We ran MS-PBEl on aluminum-site germanium (GeAl) (next to 6 Al and 6 Nb) in Nb3Al5 in P4/mmm, #123 (substituted fraction x = 1/20) and found that its density of states within about 0.4 eV of the Fermi level is 0.444 states/eV per atom. We ran DFT (LDA) on CaPd4In2Sn in R-3m, #166 and found that its density of states within about 0.4 eV of the Fermi level is 0.359 states/eV per atom. When Ba6PtSb2 in P31m, #157 is calculated with hybrid DFT (HSE06), the density of states within about 0.4 eV of the Fermi level is 0.752 states/eV per atom. We ran hybrid DFT (HSE06) on gallium-site copper (CuGa) in CaRh3GaGe in P-6m2, #187 (substituted fraction x = 1/6) and found that its density of states within about 0.4 eV of the Fermi level is 0.352 states/eV per atom. When zirconium-site aluminum (AlZr) in Zr2Si in I4/mcm, #140 (substituted fraction x = 1/16) is calculated with optB88-vdW, the density of states within about 0.4 eV of the Fermi level is 0.641 states/eV per atom. When tellurium-site silicon (SiTe) in Bi2O2Te in I4/mmm, #139 (substituted fraction x = 1/5) is calculated with DFT (PBEsol), the density of states within about 0.4 eV of the Fermi level is 0.075 states/eV per atom. When MgPt2Zn2Ga2 in R-3m, #166 is calculated with rev-vdW-DF2, the density of states within about 0.4 eV of the Fermi level is 0.272 states/eV per atom. We ran DFT (PBEsol) on barium-site potassium (KBa) in Ba2Au4AgZn3 in C222, #21 (substituted fraction x = 1/6) and found that its density of states within about 0.4 eV of the Fermi level is 0.396 states/eV per atom. When the neutral ruthenium vacancy (VRu) in HfRu3C in Pm-3m, #221 (supercell size: 40 atoms) is calculated with r2SCAN+SOC, the density of states within about 0.4 eV of the Fermi level is 0.335 states/eV per atom. When germanium-site lead (PbGe) in Hf4Co7Ge6 in Im-3m, #229 (substituted fraction x = 1/12) is calculated with DFT (r2SCAN), the density of states within about 0.4 eV of the Fermi level is 0.503 states/eV per atom. We ran DFT (r2SCAN) on Zn substituting for Mn in Hf2MnFeIr2Al2 in P-4m2 (1 in 4) and found that its density of states within about 0.4 eV of the Fermi level is 0.474 states/eV per atom, its spin polarisation near the Fermi level is 14.89 %, its net spin moment of the cell is 14.81 μB and its largest spin moment on one atom is 3.957 μB. We ran SCAN on orthorhombic PtSi in Pnma, #62 and found that its density of states within about 0.4 eV of the Fermi level is 0.215 states/eV per atom. When neutral antisite tin on the germanium sublattice (SnGe) (site 2 of 6) in ordered Sn0.4Ge0.6 in Cm, #8 (supercell size: 30 atoms) is calculated with HISS, the density of states within about 0.4 eV of the Fermi level is 0.030 states/eV per atom. When palladium-site lithium (LiPd) (site 1 of 2) in Fe5PtPd4 in P4/mmm, #123 (12.5% Li doping) is calculated with DFT (LDA), the density of states within about 0.4 eV of the Fermi level is 0.877 states/eV per atom, the spin polarisation near the Fermi level is -47.64 %, the net spin moment of the cell is 30.7 μB and the largest spin moment on one atom is 2.777 μB. When a neutral Ni vacancy in Ti2Pt2NiCuZn2 in P-4m2 (32-atom cell) is calculated with hybrid DFT (HSE06), the density of states within about 0.4 eV of the Fermi level is 0.512 states/eV per atom. When HfCuAl2 in P4/mmm is calculated with DFT (LDA), the density of states within about 0.4 eV of the Fermi level is 0.377 states/eV per atom.